First-principles data

rev-vdW-DF2 gives a thin film exposing the (10-10) face of AlAuNiZr (t ≈ 11 Å, outermost Au atoms replaced with Pd) a density of states within about 0.2 eV of the Fermi level of 0.717 states/eV per atom.
HSE12s gives a (100)-oriented surface of tetragonal AlAg2BO4 (I-4, No. 82) (9.6-Å-thick slab) an electron affinity of 3.7 eV.
HSE predicts that a neutral Ni-site vacancy in tetragonal AuNiV2 (P4/mmm, No. 123) (32-atom cell, μ_i = μ_i(pure element)) (remark: doubtful: it includes the strain energy of another functional's geometry) has a formation energy of 2.0 eV.
WC predicts that a C-for-N substitution (next to 2 Al and 2 Ga) in monoclinic Al2Ga3N2P3 (Cm, No. 8) (1 in every 6 substituted) has a calculated gap between filled and empty levels of 0.000 eV.
GGA-PBEsol gives a neutral Ru-on-Si antisite (next to 6 Ru and 3 Zr) in ZrRuSi (Cc) (36-atom cell) (remark: doubtful: the average over energy may be far from the value at the Fermi level itself, and can even change the other way) a density of states within about 0.4 eV of the Fermi level of 0.444 states/eV per atom.
LDA gives a (100)-oriented surface of monoclinic Sc6CN2 (C2/m, No. 12) (6.9-Å-thick slab) a work function of 2.9 eV.
r2SCAN+D3(BJ)-ATM+SOC gives a (10-10)-oriented surface of hexagonal CdPdLa (P-62m, No. 189) (6.6-Å-thick slab) a density of states within about 0.2 eV of the Fermi level of 0.768 states/eV per atom.
GGA-PBEsol predicts that a neutral vanadium-on-Ti antisite in rhombohedral VTi2Zr2C5 (R-3m, No. 166) (40-atom cell, μ_i = μ_i(pure element)) has a formation energy of 1.0 eV.